First-principles data

With DD-r2SCAN, we obtain for the vacancy-Ti pair (VO–TiHf) in monoclinic hafnium oxide (3-coordinate O site, mean O–Hf bond length 2.08 Å, spin-only moments 1 μB (charge +1) and 2 μB (charge 0)) (remark: the host also self-traps holes; such values missed their lab check) a vertical emission energy if radiative (hole capture at charge 0) of 3.49 eV and a vertical photoionization energy (hole release from charge +1) of 5.68 eV.